monoclinic Ga2O3, W atom occupying a Ga lattice site (WGa), charge 0, spin 3/2, on the Ga site with 6 O at a mean 2.00 Å, about Cs symmetry, nucleus: Ga with 6 O at 1.93 to 2.09 Å, 3.13 Å from the atom with the most spin, mean of 2 alike
functional: r²SCAN on HSE06 geometries
remark: the isotropic part lacks core polarization; in a test radical the isotropic part was over 25% off the all-electron value
gallium-69 contact hyperfine constant: 77.0 MHz
dipolar hyperfine coupling T(⁶⁹Ga) (A∥ = A_iso + 2T): 0.75 MHz

wurtzite GaN [P63mc, no. 186], defect pair of an In atom occupying a Ga lattice site and the N vacancy (InGa–VN), charge 0, spin 1/2, about Cs symmetry, nucleus: Ga with 4 N at 1.93 to 1.95 Å, 3.14 Å from the atom with the most spin
functional: HSE06
remark: the isotropic part lacks core polarization
gallium-69 contact hyperfine constant: 72.2 MHz
dipolar hyperfine coupling T(⁶⁹Ga) (A∥ = A_iso + 2T): 4.91 MHz

cubic GaAs, defect pair of a Si atom occupying a Ga lattice site and the As vacancy (SiGa–VAs), charge +1, spin 1/2, about Cs symmetry, nucleus: Ga with 3 As at 2.49 to 2.59 Å, 3.73 Å from the atom with the most spin, mean of 2 alike
functional: PBEsol on HSE06 geometries
remark: this charge is never the stable one; the isotropic part lacks core polarization
gallium-69 contact hyperfine constant: 240 MHz
dipolar hyperfine coupling T(⁶⁹Ga) (A∥ = A_iso + 2T): 7.33 MHz